hydroxylated α-Al2O3(0001), with 15.3 bridging OH per nm², then modified (OH replaced by Br: 0.7 per nm²), recoil ejection of Br from the surface, 1.37 nm² slab at 0 K, outermost Br with 1 bond to substrate Al, launched at 5.596 eV along the outward normal, single run by r2SCAN molecular dynamics → E⊥(Br) at t = 14.8 fs 5.41 eV, E⊥(Br) at t = 28.3 fs 5.05 eV, E⊥(Br) at t = 43.3 fs 4.59 eV, E⊥(Br) at t = 58.3 fs 4.15 eV, E⊥(Br) at t = 74.8 fs 3.73 eV